Computed values

transition-state theory on HSE06-D3(BJ)//r²SCAN+rVV10 run on methylated a-SiO2 slab modeling SiOCH, bearing 2.8 Si-CH3 groups and 1.4 OH groups per nm², reaction O-H* + RuCp2 → O-Ru(C5H5)* + CpH (RuCp2 = bis(cyclopentadienyl)ruthenium) at a full inhibitor layer of bis(dimethylamino)dimethylsilane (bound by SiMe2(NMe2)2 + H* → SiC4H12N* + C2H7N; 0.7 per nm²), 1.45 nm² slab cell, gas phase at 10 Pa (remark: not checked against measurements; one patch of a glass that a learned potential made; the slab may have a lower form; with estimated vibrations) finished: Arrhenius parameter Ea for the rate constant from the adsorbed state at 250 °C = 2.61 eV, lg(k/s⁻¹) for the reaction starting from the adsorbed state, 250 °C = -13.1, lg(k_rev/s⁻¹), T = 250 °C = 7.4, Arrhenius activation energy for product desorption into the gas phase at 250 °C = 1.25 eV, log10(k_des/s⁻¹) of the gaseous product at 250 °C = 6.5, log10 of the probability of reaction per gas-surface collision at 250 °C = -24.5
transition-state theory on rev-vdW-DF2//r²SCAN+rVV10 run on hydroxylated monoclinic ZrO2(-111), with 4.5 bridging OH per nm², carrying the product of O-H* + Ru(EtCp)2 → O-Ru(EtCp)* + EtCpH, reaction Ru(EtCp)* + H2 → RuH* + EtCpH, 1.33 nm² slab cell, gas phase at 10 Pa (remark: not checked against measurements; a lower path may exist; the precursor's own reaction is doubtful) finished: Arrhenius parameter Ea for the rate constant from the adsorbed state at 250 °C = 1.21 eV, lg(k/s⁻¹) for the reaction starting from the adsorbed state, 250 °C = 1.3, lg(k_rev/s⁻¹), T = 250 °C = 2.0, lg(rf / s⁻¹) per site, reverse reaction excluded, T = 250 °C = -8.5